DFT results

At the HSE06 ΔSCF on r2SCAN+rVV10 geometries level, a surface Hf atom (bonded to 5 O, and to 2 O of the adsorbate; 1.1 Å below the adsorbate-free surface's top heavy atom) beside reacted acetic acid (split into C2H3O (on Hf and O) and OH (on Hf)) on clean (001) face of HfO2 in the monoclinic phase (adsorbed at an areal density of 0.95/nm²) (remark: its lab check passed, but had no case like this; the surface is metastable, as it has a lower form; other products may be lower; less sure for a transition metal in a compound) shows a core-level Hf 4f7/2 binding-energy shift (relative to the substrate's own line) of 0.14 eV.
According to HSE06 ΔSCF on r2SCAN+rVV10 geometries, a Hf atom (in C10H11HfO; bonded to O and 10 C, and to O of the surface) of the adsorbed product of the step O-Hf(C5H5)2Cl* + H2O → O-Hf(C5H5)2(OH)* + HCl (earlier: HfCp2Cl2 binds at O-H and loses Cl as HCl) on (101) face of alpha-cristobalite SiO2 carrying 4.9 hydroxyls per square nanometre as single silanols (adsorbed at an areal density of 0.61/nm²) (remark: not checked against measurements; the product may have lower forms; less sure for a transition metal in a compound) has a core-level Hf 4f7/2 binding-energy shift (relative to Hf bonded to 2 Cl and 10 C in gaseous HfCp2Cl2) of -0.21 eV.